Simulation summary

crystal & system & method & remark & transition level below conduction band (+2/0) [eV] & transition level below conduction band (+2/0, after any downhill hop at each charge) [eV] & transition level below conduction band (+2/0, with both charges kept at one site) [eV] \\
\hline
O-vacancy defect in low-density a-InGaZnO4 (5.53 g cm⁻³) & mean over sites & HISS & a learned potential made the glass; not checked against measurements; some of its traps are shallow in r2SCAN, and may ionise in a larger cell & 0.40 & 0.28 & 0.49 \\